Task: estimate the HSE06-D3(BJ)//r2SCAN+rVV10 result for the reaction O-H* + MoCl5 → O-MoCl4* + HCl at a full inhibitor layer of acetic acid (bound by AcOH + OH* → C2H3O2* + H2O; 5.4 per nm²) on amorphous Al2O3 with 7.2 OH per nm² (1.11 nm² cell) (remark: not checked against measurements; a higher saddle may lie on the way; a surface atom is drawn up, over an unknown barrier; an unconfirmed saddle; one patch of a glass that a learned potential made; other bonds change too; the reference layer relaxed to a lower form; the slab has a lower form).
Answer: transition-state energy relative to the separated reactants 1.59 eV, reaction barrier from the adsorbed state 2.81 eV and change in transition-state energy on inhibition, inhibited minus uninhibited, most favourable site on each surface 3.04 eV

Q: What does rev-vdW-DF2//r2SCAN+rVV10 give for the reaction [C2H5O]* + Hf(NMe2)4 → NMe2* + [C2H5O]Hf(NMe2)3 (Hf(NMe2)4 = tetrakis(dimethylamido)hafnium) at a full inhibitor layer of ethanol (bound by EtOH → C2H5O* + ½ H2; 6.7 per nm²) on clean (110) facet of W (supercell area of 1.48 nm²) (remark: not checked against measurements; an inhibitor lifts off the surface, over an unknown barrier; an unconfirmed saddle)?
A: The transition-state energy relative to the separated reactants is 2.01 eV and the reaction barrier from the adsorbed state is 2.62 eV.

Q: What does HSE06-D3(BJ)//r2SCAN+rVV10 give for the reaction O-H* + MoOCl4 → O-MoOCl3* + HCl at a full inhibitor layer of trimethoxy(propyl)silane (bound by Si(nPr)(OMe)3 + H* → SiC5H13O2* + CH4O; 2.8 per nm²) on amorphous SiO2 with 4.1 OH per 100 Å² of surface (supercell area of 1.45 nm²) (remark: not checked against measurements; one patch of a glass that a learned potential made; the slab has a lower form)?
A: The transition-state energy relative to the separated reactants is 2.54 eV, the reaction barrier from the adsorbed state is 3.16 eV, the change in transition-state energy on inhibition, inhibited minus uninhibited, most favourable site on each surface is 2.95 eV, the ΔE_rxn (separated reactants → adsorbed products) is 2.10 eV and the ΔE_rxn (separated reactants → separated products) is 1.18 eV.

Task: estimate the optB88-vdW//r2SCAN+rVV10 result for the reaction HfCl4 → HfCl3* + Cl* at a full inhibitor layer of 3-hexyne (bound by hexyne → C6H9* + ½ H2; 2.7 per nm²) on clean (111) facet of Cu (supercell area of 1.48 nm²) (remark: not checked against measurements; the inhibitors move aside, over an unknown barrier).
Answer: transition-state energy relative to the separated reactants -0.44 eV, reaction barrier from the adsorbed state 0.45 eV, change in transition-state energy on inhibition, inhibited minus uninhibited, most favourable site on each surface 0.26 eV and ΔE_rxn (separated reactants → adsorbed products) -0.53 eV

Q: What does r2SCAN+rVV10 give for the reaction Si-H + NH3 → Si-NH2 + H2 of one molecule with one Si-H bond in hydrogenated amorphous silicon nitride (SiN:H) with 20% H (modelled as Si44N62H26) (at one 1.46 Å bond picked as typical, with the attacked Si bonded to 1 H and 3 N, and the leaving H to 1 Si) (remark: barely checked against measurements; the glass is a bond-switching model; probably about 0.2 eV too low, to judge by coupled cluster on molecules)?
A: The reaction barrier measured from the free molecule and the empty glass is 1.88 eV and the activation energy relative to the molecule's lowest-energy state next to the bond is 2.65 eV.

Q: What does rev-vdW-DF2//r2SCAN+rVV10 give for the reaction RuCp2 → C10H9Ru* + H* (by C-H scission; RuCp2 = bis(cyclopentadienyl)ruthenium) at a full inhibitor layer of aniline (bound by aniline → C6H6N* + ½ H2; 1.9 per nm²), less one molecule per cell, on bare Ru(0001) (1.57 nm² cell) (remark: not checked against measurements)?
A: The transition-state energy relative to the separated reactants is -1.25 eV, the reaction barrier from the adsorbed state is 0.80 eV, the change in transition-state energy on inhibition, inhibited minus uninhibited, most favourable site on each surface is 0.46 eV and the ΔE_rxn (separated reactants → adsorbed products) is -1.79 eV.

Task: estimate the rev-vdW-DF2//r2SCAN+rVV10 result for the reaction N-H* + HfCp(NMe2)3 → N-Hf(C5H5)(NMe2)2* + HNMe2 (HfCp(NMe2)3 = (cyclopentadienyl)tris(dimethylamido)hafnium) at a full inhibitor layer of acetic acid (bound by AcOH + NH2* → C2H3O2* + NH3; 4.3 per nm²) on amorphous Si3N4 with 4.3 NH2 and 4.3 NH per nm² (1.16 nm² cell) (remark: not checked against measurements; from a constrained structure, not a true saddle; its edge-sharing tetrahedra may be unusually reactive; one patch of a glass that a learned potential made; the slab has a lower form).
Answer: transition-state energy relative to the separated reactants 1.46 eV, reaction barrier from the adsorbed state 2.22 eV and change in transition-state energy on inhibition, inhibited minus uninhibited, most favourable site on each surface 1.76 eV

Q: What does ωB97M-V//r2SCAN+rVV10 give for the reaction O-H* + HfCp(NMe2)3 → O-Hf(C5H5)(NMe2)2* + HNMe2 (HfCp(NMe2)3 = (cyclopentadienyl)tris(dimethylamido)hafnium) at a full inhibitor layer of 3-hexyne (bound by hexyne + H* → C6H11*; 2.5 per nm²), less one molecule per cell, on amorphous HfO2 with 6.7 OH per 100 Å² of surface (supercell area of 1.19 nm²) (remark: not checked against measurements; one patch of a glass that a learned potential made)?
A: The transition-state energy relative to the separated reactants is -0.46 eV, the reaction barrier from the adsorbed state is 0.77 eV and the change in transition-state energy on inhibition, inhibited minus uninhibited, most favourable site on each surface is 1.34 eV.

Task: estimate the rev-vdW-DF2//r2SCAN+rVV10 result for the reaction GaCH3(g) + NH2* → NH(GaH(CH3))* (insertion in a surface bond) at a surface Al atom on H-terminated AlN(0001) apart from the reaction site (75% H coverage of the top-layer atoms, H bonded to a neighbouring Al, lateral cell area 1.00 nm²) (remark: not checked against measurements; a higher saddle may lie on the way; the surface rearranged as it relaxed).
Answer: transition-state energy relative to the separated reactants 0.20 eV and reverse barrier 2.03 eV

Q: What does r2SCAN+rVV10 give for the reaction [C5H4N]* + Ru(chd)(CO)3 → [C5H4N]Ru(chd)(CO)2* + CO (Ru(chd)(CO)3 = tricarbonyl(1,3-cyclohexadiene)ruthenium) at a full inhibitor layer of pyridine (bound by pyridine → C5H4N* + ½ H2; 4.5 per nm²) on clean TiN(100) (supercell area of 1.78 nm²) (remark: not checked against measurements; from a constrained structure, not a true saddle)?
A: The transition-state energy relative to the separated reactants is 5.99 eV.

Q: What does rev-vdW-DF2//r2SCAN+rVV10 give for the reaction Hf(NMe2)4 → Hf(NMe2)3* + NMe2* (Hf(NMe2)4 = tetrakis(dimethylamido)hafnium) at a full inhibitor layer of (dimethylamino)trimethylsilane (bound by SiMe3(NMe2) → SiC5H14N* + ½ H2; 2.0 per nm²), less one molecule per cell, on clean (0001) facet of Co (supercell area of 1.47 nm²) (remark: not checked against measurements; an unconfirmed saddle; the inhibitors move aside, over an unknown barrier)?
A: The transition-state energy relative to the separated reactants is -1.17 eV.

Q: What does rev-vdW-DF2 on r2SCAN+rVV10 geometries give for the reaction P=O + H2O → P(OH)-OH of one molecule with one P=O bond in BPSG with an atomic ratio B:P:Si = 3:2:14 (modeled as Si28B6P4O75) (mean value for 3 representative bonds) (remark: barely checked against measurements; the glass is a bond-switching model; probably about 0.2 eV too low, to judge by coupled cluster on molecules)?
A: The reaction barrier measured from the free molecule and the empty glass is 0.84 eV.

Q: What does r2SCAN on r2SCAN+rVV10 geometries give for the reaction Zr-O + H2O → Zr-OH + H-O of one molecule with one Zr-O bond in amorphous ZrSiO4 (at one 2.09 Å bond picked for a low transition state, with the attacked Zr bonded to 5 O, and the leaving O to 3 Zr at angles of 98° and 149° to the bond) (remark: barely checked against measurements; a learned potential made the glass; other bonds change too; probably about 0.2 eV too low, to judge by coupled cluster on molecules; the search is unsure in glasses with a metal; the attacked bond doesn't fully break)?
A: The reaction barrier measured from the free molecule and the empty glass is -0.75 eV and the activation energy relative to the molecule's lowest-energy state next to the bond is 0.40 eV.

Q: What does r2SCAN+rVV10 give for the reaction CH3(g) + H* → CH4(g) (abstraction by a radical) at a surface N adatom on H-covered GaN(0001)-2×2 with N adatoms (1.05 nm² cell) (remark: this method missed its lab check on barriers; a higher saddle may lie on the way; the barrier may be largely the molecule's release from another site)?
A: The transition-state energy relative to the separated reactants is 0.36 eV and the reverse barrier height with respect to the products in their adsorbed state is 0.28 eV.

Q: What does HSE06-D3(BJ)//r2SCAN+rVV10 give for the reaction O-H* + Ru(EtCp)2 → O-Ru(EtCp)* + EtCpH (Ru(EtCp)2 = bis(ethylcyclopentadienyl)ruthenium) at a full inhibitor layer of pyridine (bound by pyridine + H* → C5H6N*; 1.4 per nm²), less one molecule per cell, on amorphous TiO2 with 4.1 OH per 100 Å² of surface (supercell area of 1.46 nm²) (remark: not checked against measurements; one patch of a glass that a learned potential made)?
A: The transition-state energy relative to the separated reactants is 0.90 eV, the reaction barrier from the adsorbed state is 2.03 eV, the change in transition-state energy on inhibition, inhibited minus uninhibited, most favourable site on each surface is 0.56 eV, the ΔE_rxn (separated reactants → adsorbed products) is 0.19 eV and the ΔE_rxn (separated reactants → separated products) is 1.15 eV.

Q: What does optB88-vdW//r2SCAN+rVV10 give for the reaction [C5H6O2]H* + Hf(NMe2)4 → [C5H6O2]Hf(NMe2)3* + HNMe2 (Hf(NMe2)4 = tetrakis(dimethylamido)hafnium) at a full inhibitor layer of acetylacetone (enol) (bound by Hacac → C5H7O2* + ½ H2; 2.4 per nm²) on bare Pt(111) (1.67 nm² cell) (remark: not checked against measurements)?
A: The transition-state energy relative to the separated reactants is -0.93 eV, the reaction barrier from the adsorbed state is 0.10 eV, the ΔE_rxn (separated reactants → adsorbed products) is -2.41 eV and the ΔE_rxn (separated reactants → separated products) is -1.64 eV.